InGaZnO<sub>4</sub> in the amorphous phase, O atom (bonded to 1 Ga and 2 Zn; 2.54 Å from the defect) at interstitial H (charge -1; as H on metal; nearest metals Zn at 1.7 Å, Zn at 1.7 Å, Ga at 2.2 Å, In at 2.8 Å and In at 3.0 Å) | LAK on r2SCAN geometries (remark: such values missed their lab check; a learned potential made the glass; usually not the lowest form at this charge) | quadrupole coupling C_Q of ¹⁷O 3.96 MHz